With rVV10, we obtain for a sheet of WSeTe an E_form of -0.1 eV/atom.
Calculations on AuSn2Sb2 (Pban) (2 + 2 superlattice) with PBE yield a mass density of 8.430 g/cm3, an average nearest-neighbor distance of 2.924 Å, a unit-cell edge length a of 6.543 Å, a b lattice parameter of 6.643 Å, a c-axis length of 12.29 Å and an avg. distance from Sn to its 4 NNs of 2.999 Å.
With LDA, we obtain for a 2D form of Ga2TeSe (bilayer, parallel stacking, Te above a hollow site) (remark: doubtful) an E_vac − E_VBM of 5.5 eV.
With PW91, we obtain for a 2D form of Sc2SeTe2 (remark: doubtful: it includes the strain energy of another functional's geometry) an E_form of -1.3 eV/atom.
Calculations on Ni4Si3Ge (Pm) with MS2 yield a density of states N(E) averaged over approximately E_F ± 0.4 eV of 0.284 states/eV per atom.
With PBE, we obtain for W2Ta2TiZr (Pmma, no. 51) (SL with (m, n) = (1, 1)) a density of states N(E) averaged over approximately E_F ± 0.4 eV of 0.729 states/eV per atom.
Calculations on Ir4ZrCa (F-43m, no. 216) (SL with (m, n) = (1, 1)) with r2SCAN yield a density of states N(E) averaged over approximately E_F ± 0.4 eV of 0.625 states/eV per atom.
With PBE+D3(BJ), we obtain for a 2D form of ZrNBr (parallel bilayer, Br-on-N stacking) a unit-cell edge length a of 3.626 Å, an average nearest-neighbor distance of 2.386 Å, a vertical distance between the top and bottom atoms of 16.31 Å and a centre-to-centre interlayer spacing of 9.753 Å.